Simulation summary

Calculations on Ga<sub>4</sub>Rh<sub>5</sub>Mo (P4/mmm, no. 123) with DFT (r2SCAN) yield a mean atoms-in-molecules (AIM) basin volume for Mo of 14.0 Å^3, a mean atoms-in-molecules (AIM) basin volume for Rh of 16.1 Å^3 and a mean atoms-in-molecules (AIM) basin volume for Ga of 10.7 Å^3. With DFT (r2SCAN), we obtain for Ru<sub>2</sub>Lu<sub>5</sub>O<sub>12</sub> (C2/m, no. 12) a mean atoms-in-molecules (AIM) basin volume for Lu of 11.9 Å^3, a mean atoms-in-molecules (AIM) basin volume for Ru of 9.7 Å^3 and a mean atoms-in-molecules (AIM) basin volume for O of 13.0 Å^3. With r2SCAN+U, we obtain for PuK<sub>5</sub>F<sub>9</sub> (Cmc2<sub>1</sub>, no. 36) a mean atoms-in-molecules (AIM) basin volume for K of 18.9 Å^3, a mean atoms-in-molecules (AIM) basin volume for Pu of 14.8 Å^3 and a mean atoms-in-molecules (AIM) basin volume for F of 15.8 Å^3. With DFT (r2SCAN), we obtain for Os<sub>2</sub>MgSr<sub>3</sub>O<sub>9</sub> (P-3m1, no. 164) a mean atoms-in-molecules (AIM) basin volume for Sr of 15.9 Å^3, a mean atoms-in-molecules (AIM) basin volume for Mg of 4.3 Å^3, a mean atoms-in-molecules (AIM) basin volume for Os of 10.3 Å^3 and a mean atoms-in-molecules (AIM) basin volume for O of 12.5 Å^3. Calculations on Cr<sub>4</sub>MnZnTe<sub>8</sub> (F-43m, no. 216) with r2SCAN+rVV10 yield a mean atoms-in-molecules (AIM) basin volume for Zn of 17.4 Å^3, a mean atoms-in-molecules (AIM) basin volume for Mn of 16.9 Å^3, a mean atoms-in-molecules (AIM) basin volume for Cr of 12.3 Å^3 and a mean atoms-in-molecules (AIM) basin volume for Te of 35.9 Å^3. With DFT (r2SCAN), we obtain for Ca3Ni3Ge (Cmcm) a mean atoms-in-molecules (AIM) basin volume for Ca of 14.8 Å^3, a mean atoms-in-molecules (AIM) basin volume for Ni of 22.6 Å^3 and a mean atoms-in-molecules (AIM) basin volume for Ge of 25.3 Å^3. Calculations on Ni2RuRh5 (I4/mmm) with DFT (r2SCAN) yield a mean atoms-in-molecules (AIM) basin volume for Ni of 10.3 Å^3, a mean atoms-in-molecules (AIM) basin volume for Ru of 13.9 Å^3 and a mean atoms-in-molecules (AIM) basin volume for Rh of 14.1 Å^3. With DFT (r2SCAN), we obtain for ScHfNi2Ga4 (Amm2) a mean atoms-in-molecules (AIM) basin volume for Sc of 11.0 Å^3, a mean atoms-in-molecules (AIM) basin volume for Hf of 14.7 Å^3, a mean atoms-in-molecules (AIM) basin volume for Ni of 15.1 Å^3 and a mean atoms-in-molecules (AIM) basin volume for Ga of 16.2 Å^3.